Simulation summary

NaV5Se8 (Cm) | DFT-r2SCAN | electron mass (at 5° from the normal to the bc plane) 1.7 m_e | electron mass (at 5° from c) 2.9 m_e | electron mass (along b) 7.0 m_e
NASICON-type AgHf2(PO4)3 | DFT-r2SCAN | electron mass (in the ab plane) 0.82 m_e | electron mass (along c) 0.74 m_e
Cs2Ni3F8 (C2/m) | r²SCAN+U | electron mass (along b) 24 m_e | electron mass (at 23° from [10−1]) 32 m_e
MnVCl4 (Imma) | r²SCAN+U | electron mass (along b) 0.90 m_e | electron mass (along a) 7.3 m_e
Na2CoCl2F2 (C2/m) | r²SCAN+U | electron mass (along b) 8.6 m_e
C7H5ClN2O (P2_1/c) | r²SCAN+rVV10 | electron mass (along b) 2.9 m_e | electron mass (at 6° from a) 11 m_e
RbHg2F5 (Cmcm) | DFT-r2SCAN | electron mass (along c) 0.49 m_e | electron mass (along b) 0.52 m_e | electron mass (along a) 0.59 m_e
WMoS4 (Amm2) | r²SCAN+rVV10 | electron mass (along c) 0.57 m_e | electron mass (along a) 0.61 m_e | electron mass (along b) 1.0 m_e
Li2RuBr6 (P-31m) | r²SCAN+rVV10 | electron mass (in the ab plane) 2.4 m_e
Sr2CuRh3O8 (Cm) | DFT-r2SCAN | electron mass (along b) 8.2 m_e | electron mass (at 16° from the normal to the ab plane) 14 m_e
Au(HF2)F4 (C2) | r²SCAN+rVV10 | electron mass (at 15° from c) 2.0 m_e | electron mass (along b) 7.2 m_e | electron mass (at 15° from the normal to the bc plane) 30 m_e
Ra(HF2)2 (Fddd) | DFT-r2SCAN | electron mass (along a) 0.52 m_e | electron mass (along c) 0.52 m_e | electron mass (along b) 0.53 m_e